Calculated properties

ωB97M-V//r2SCAN+rVV10 predicts that the reaction O-SiMe3* + Al2Me6 → O-Al2Me5* + SiMe4 (inhibitor's displacement; following O-H* + SiMe3(NMe2) → O-SiMe3* + HNMe2; the grafted Si is bonded to one O of the surface) on α-cristobalite SiO2(101) with single silanols (one OH per surface Si) at 4.9 per nm² (1.63 nm² slab cell) (remark: not checked against measurements; a higher saddle may lie on the way) has an energy barrier measured from the adsorbed state of 2.11 eV, a transition state energy with respect to the isolated reactants of 1.26 eV, a reverse barrier from the adsorbed products of 2.29 eV and a maximum uphill energy along the full pathway through desorption, from any state to any later one of 2.11 eV.

HSE06-D3(BJ)//r2SCAN+rVV10 predicts that the reaction PCl3 → PCl2* + Cl* (opening one of the surface's Si-Si bonds) on 2×1-reconstructed Si(100) with both atoms of each dimer terminated by one Cl apiece (lateral cell area: 1.18 nm²) (remark: r2SCAN+rVV10 missed its lab check on barriers) has a reaction barrier from the adsorbed state of 2.27 eV and a TS energy relative to separated reactants of 1.91 eV.